Simulation summary

## Cl$_{10}$Sn$_{7}$Te$_{2}$ (No. 1), (1-10) surface plane
r2SCAN+rVV10 results
γ$_{surf}$: 0.18 J m⁻²

## NaBa4Ge2ON5 (P-1), (1-11) surface
DFT (r2SCAN) results
γ$_{surf}$: 0.53 J m⁻²

## ordered In$_{0.25}$Ga$_{0.75}$Se (No. 62), (201) surface plane
r2SCAN+rVV10 results
γ$_{surf}$: 0.54 J m⁻²

## ordered HgAs$_{1.5}$P$_{0.5}$ (No. 4), (111) surface plane
DFT (r2SCAN) results
remark: may be polar
γ$_{surf}$: 0.40 J m⁻²

## Bi$_{2}$InLi$_{3}$ (No. 122), (111) surface plane
r2SCAN+rVV10 results
γ$_{surf}$: 0.50 J m⁻²

## O$_{4}$TiW (No. 12), (221) surface plane
r2SCAN+rVV10 results
remark: perhaps lowered by a distortion
γ$_{surf}$: 1.76 J m⁻²

## As$_{4}$SiSr$_{4}$ (No. 218), (210) surface plane
r2SCAN+rVV10 results
remark: may be polar
γ$_{surf}$: 0.87 J m⁻²

## Li2Ag (P6/mmm), (10-11) surface
DFT (PBEsol) results
γ$_{surf}$: 0.73 J m⁻²